{"formula": "CoCu2", "sg": "P21/m", "xc": "EAM (force field)", "remark": "not the ground state", "Debye temperature from elastic constants [K]": 374.3}